Computed values

Pb3Se2Te in P-6m2; PBEsol; directionally averaged hole effective mass (harmonic mean): 0.233 mₑ
Ga2AlSb3 in P3m1; PBEsol+D3(BJ); directionally averaged hole effective mass (harmonic mean): 0.083 mₑ
Tl3NbS2Se2 in Fmm2; LDA; directionally averaged hole effective mass (harmonic mean): 0.484 mₑ
Ba2ZrHfO6 in P4/mmm; PBE (remark: doubtful); directionally averaged hole effective mass (harmonic mean): 1.145 mₑ
GeSi3 in P3m1, under 1 GPa; PBEsol (remark: doubtful: the gap is so narrow that the bands may be inverted); directionally averaged hole effective mass (harmonic mean): 0.205 mₑ
InAlSb2 in P-4m2; revPBE; directionally averaged hole effective mass (harmonic mean): 0.094 mₑ
CdHgZn2S4 in P3m1; PBEsol+D3; directionally averaged hole effective mass (harmonic mean): 0.402 mₑ
normal spinel manganese gallate; r²SCAN (remark: doubtful); directionally averaged hole effective mass (harmonic mean): 3.590 mₑ
yttrium tantalate (YTaO4) in P-4m2; PBE; directionally averaged hole effective mass (harmonic mean): 1.405 mₑ
GaAl3B2N6 in P3m1; LDA; directionally averaged hole effective mass (harmonic mean): 0.714 mₑ
Sr2ZrSnO6 in P4/mcc; LDA (remark: doubtful); directionally averaged hole effective mass (harmonic mean): 2.354 mₑ
Sc3GaAlN5 in Cm; PBEsol; directionally averaged hole effective mass (harmonic mean): 0.455 mₑ; Hill-averaged shear modulus G_H: 139.3 GPa; polycrystalline Young's modulus (Hill): 343.6 GPa; ν (Hill average): 0.233; polycrystalline P-wave velocity: 9.072 km s⁻¹
TaVMoO8 in Cm, -1% uniaxial strain along [001]; PBEsol; directionally averaged hole effective mass (harmonic mean): 2.278 mₑ; E_strained − E_unstrained: 0.559 meV atom⁻¹; σ_uniaxial (tensile > 0): -1.334 GPa
gamma-germanium nitride, +2% [110] uniaxial strain, lateral dimensions fixed; PBE (remark: doubtful); directionally averaged hole effective mass (harmonic mean): 0.923 mₑ
Ruddlesden-Popper Sr2ZrO4 in I4/mmm; WC; directionally averaged hole effective mass (harmonic mean): 1.429 mₑ
TaNbO5 in Pmn21; SCAN; directionally averaged hole effective mass (harmonic mean): 2.200 mₑ